Computed values

## Sn7Fe5 (I4mm, no. 107)
r2SCAN results
largest atom-resolved magnetic moment: 2.64 Bohr magnetons
magnetization: 0.00 T
absolute spin polarisation at the Fermi level: 0.00 %
energy gain of the FM state over the most stable alternative spin configuration: -10 meV per magnetic atom

## ZnGdRbO3 (Cmcm, no. 63)
r2SCAN results
largest atom-resolved magnetic moment: 6.85 Bohr magnetons
magnetization: 0.00 T
energy gain of the FM state over the most stable alternative spin configuration: -3 meV per magnetic atom

## Mn2CoSn3 (Cmmm)
r2SCAN results
largest atom-resolved magnetic moment: 3.51 Bohr magnetons
magnetization: 0.82 T
absolute spin polarisation at the Fermi level: 12 %
energy gain of the FM state over the most stable alternative spin configuration: 15 meV per magnetic atom

## monoclinic MnSb2S4 (C2/m, no. 12)
r²SCAN+rVV10 results
largest atom-resolved magnetic moment: 4.31 Bohr magnetons
magnetization: 0.00 T
energy gain of the FM state over the most stable alternative spin configuration: -15 meV per magnetic atom